Simulation summary

With r²SCAN, we obtain for K2Ni(PO4)(OH) (P21/m) a largest atomic moment of 1.64 μB, a magnetisation of 0.00 T and a lead of parallel spins over the best other order of -8 meV per magnetic atom. Calculations on ScCr2Be6 (R-3m) with r²SCAN yield a density of 3.47 g/cm³, an energy above competing phases of 77 meV/atom, a cohesive energy of 3.91 eV/atom and a states at Fermi level of 0.09 per eV per atom. Calculations on YNiSn (Pnma) with r²SCAN yield a density of 7.28 g/cm³, an energy above competing phases of -41 meV/atom, a cohesive energy of 4.72 eV/atom and a states at Fermi level of 0.52 per eV per atom. Calculations on HgTh2N2S2 (C2/m) with r2SCAN+rVV10 yield a formation energy of -1.7 eV/atom.